SnNb2O6 in C2/c (-4.5% biaxial strain in the (001) plane, other dimensions held) was studied in CHGNet 0.3.0 (machine-learned potential), where its E_strained − E_unstrained equals 36.07 meV atom⁻¹ and its average in-plane normal stress (+ tensile, − compressive) equals -10.52 GPa.

SrCoF6 in R-3m (uniaxially strained by +2.25% along [1-100], zero transverse strain) was studied in DFT-PBEsol (remark: doubtful), where its E_strained − E_unstrained equals 1.481 meV atom⁻¹ and its σ_uniaxial (tensile > 0) equals 1.487 GPa.

Within OFR2, In5P4Sb in Imm2 (biaxial ε_∥ = -3.6%, (100) plane) is found to have an E_strained − E_unstrained of 27.91 meV atom⁻¹ and an average in-plane normal stress (+ tensile, − compressive) of -4.346 GPa.

Within PET-MAD-S 1.6 (machine-learned potential), Zr3N2 in R-3m (ε_[1-100] = -1.2%, uniaxial) is found to have an E_strained − E_unstrained of -0.570 meV atom⁻¹ and a σ_uniaxial (tensile > 0) of -0.879 GPa.

Within DFT (r2SCAN), Ba2CaO3 in C2/c (shear strain of +2.4% between the [001] and [010] directions) is found to have an E_strained − E_unstrained of 0.927 meV atom⁻¹ and a τ_shear of 0.610 GPa.

hexagonal zinc selenide (biaxial ε_∥ = +1%, (11-20) plane) was studied in Stillinger-Weber (force field), where its E_strained − E_unstrained equals 1.487 meV atom⁻¹ and its average in-plane normal stress (+ tensile, − compressive) equals 1.045 GPa.

CdZn2Te3 in Cc (under biaxial strain of +1.5% in the (001) plane, other dimensions fixed) was studied in SevenNet-l3i5+D3(BJ) (machine-learned potential), where its E_strained − E_unstrained equals 4.483 meV atom⁻¹ and its average in-plane normal stress (+ tensile, − compressive) equals 1.529 GPa.

Within DFT-PBEsol, LaAuSO2 in P21 (-1.2% biaxial strain in the (001) plane) is found to have an E_strained − E_unstrained of 1.587 meV atom⁻¹ and an average in-plane normal stress (+ tensile, − compressive) of -1.080 GPa.